{"compound": "a-SiO₂ with a surface OH coverage of 4.1 per nm²", "system": "reaction O-H* + Ru(acac)2(CO)2 → O-Ru(acac)(CO)2* + Hacac (Ru(acac)2(CO)2 = bis(acetylacetonato)dicarbonylruthenium) at a full inhibitor layer of bis(dimethylamino)dimethylsilane (bound by SiMe2(NMe2)2 + H* → SiC4H12N* + C2H7N; 2.1 per nm²), lateral cell area 1.45 nm², under 10 Pa of gas", "method": "transition-state theory on optB88-vdW//r²SCAN+rVV10", "remark": "not checked against measurements; a structure isn't fully relaxed; from a constrained structure, not a true saddle; one patch of a glass that a learned potential made; the slab has a lower form; the top may be a constrained point on the way into the layer; with estimated vibrations", "log10 of the net rate per site in s⁻¹, ignoring competing reactions (150 °C)": -20.0, "log10 of the net rate per site in s⁻¹, ignoring competing reactions (250 °C)": -16.9, "log10 of the net rate per site in s⁻¹, ignoring competing reactions (350 °C)": -14.8}
{"compound": "amorphous Si3N4 with 4.3 NH2 and 4.3 NH per nm²", "system": "reaction [C2H3O2]* + RuCp2 → C5H5* + [C2H3O2]Ru(C5H5) (RuCp2 = bis(cyclopentadienyl)ruthenium) at a full inhibitor layer of acetic acid (bound by AcOH + NH2* → C2H3O2* + NH3; 4.3 per nm²), 1.16 nm² cell, gas at 10 Pa", "method": "transition-state theory on ωB97M-V//r²SCAN+rVV10", "remark": "not checked against measurements; from a constrained structure, not a true saddle; its edge-sharing tetrahedra may be unusually reactive; one patch of a glass that a learned potential made; the final products' energy is unknown; the slab has a lower form; with estimated vibrations", "log10 of the net rate per site in s⁻¹, ignoring competing reactions (150 °C)": -48.9, "log10 of the net rate per site in s⁻¹, ignoring competing reactions (250 °C)": -39.7, "log10 of the net rate per site in s⁻¹, ignoring competing reactions (350 °C)": -33.4}
{"compound": "a-HfO₂ with a surface OH coverage of 6.7 per nm²", "system": "reaction O-H* + Hf(OtBu)4 → O-Hf(OtBu)3* + tBuOH (Hf(OtBu)4 = tetrakis(tert-butoxo)hafnium) at a full inhibitor layer of (dimethylamino)trimethylsilane (bound by SiMe3(NMe2) + H* → SiC3H9* + C2H7N; 2.5 per nm²), less one molecule per cell,, lateral cell area 1.19 nm², under 10 Pa of gas", "method": "transition-state theory on r²SCAN+rVV10", "remark": "not checked against measurements; crowded by its periodic images; one patch of a glass that a learned potential made; with estimated vibrations", "log10 of the net rate per site in s⁻¹, ignoring competing reactions (150 °C)": -10.2, "log10 of the net rate per site in s⁻¹, ignoring competing reactions (250 °C)": -9.6, "log10 of the net rate per site in s⁻¹, ignoring competing reactions (350 °C)": -9.2}
{"compound": "clean tungsten (110) surface", "system": "reaction [C2H5S]* + Hf(NMe2)4 → NMe2* + [C2H5S]Hf(NMe2)3 (Hf(NMe2)4 = tetrakis(dimethylamido)hafnium) at a full inhibitor layer of ethanethiol (bound by EtSH → C2H5S* + ½ H2; 6.1 per nm²), less one molecule per cell,, lateral cell area 1.48 nm², under 10 Pa of gas", "method": "transition-state theory on r²SCAN+rVV10", "remark": "not checked against measurements; from a constrained structure, not a true saddle; the final products' energy is unknown; with estimated vibrations", "log10 of the net rate per site in s⁻¹, ignoring competing reactions (150 °C)": -21.8, "log10 of the net rate per site in s⁻¹, ignoring competing reactions (250 °C)": -18.9, "log10 of the net rate per site in s⁻¹, ignoring competing reactions (350 °C)": -17.0}
{"compound": "clean ruthenium (0001) surface", "system": "reaction [C6H17N2Si]* + HfCp2Cl2 → Cl* + [C6H17N2Si]Hf(C5H5)2Cl* (HfCp2Cl2 = dichlorobis(cyclopentadienyl)hafnium) at a full inhibitor layer of bis(dimethylamino)dimethylsilane (bound by SiMe2(NMe2)2 → SiC6H17N2* + ½ H2; 1.9 per nm²), lateral cell area 1.57 nm², under 10 Pa of gas", "method": "transition-state theory on rev-vdW-DF2//r²SCAN+rVV10", "remark": "not checked against measurements; from a constrained structure, not a true saddle; the product can fall back, so it assumes a further step that takes 1 s; the true top may be higher; with estimated vibrations", "log10 of the net rate per site in s⁻¹, ignoring competing reactions (150 °C)": -19.8, "log10 of the net rate per site in s⁻¹, ignoring competing reactions (250 °C)": -18.3, "log10 of the net rate per site in s⁻¹, ignoring competing reactions (350 °C)": -17.7}
{"compound": "a-Al₂O₃ with a surface OH coverage of 7.2 per nm²", "system": "reaction O-H* + SiMe2(tBu)(NMe2) → O-SiMe2(tBu)* + HNMe2 (SiMe2(tBu)(NMe2) = (tert-butyl)(dimethylamino)dimethylsilane), lateral cell area 1.11 nm², under 10 Pa of gas", "method": "transition-state theory on rev-vdW-DF2//r²SCAN+rVV10", "remark": "this method missed its lab check on sticking probabilities; one patch of a glass that a learned potential made; the saddle may be that of another motion; the slab has a lower form", "log10 of the net rate per site in s⁻¹, ignoring competing reactions (150 °C)": -8.6, "log10 of the net rate per site in s⁻¹, ignoring competing reactions (250 °C)": -7.7, "log10 of the net rate per site in s⁻¹, ignoring competing reactions (350 °C)": -7.1, "log10 of the net rate per site in s⁻¹, ignoring competing reactions (450 °C)": -6.7}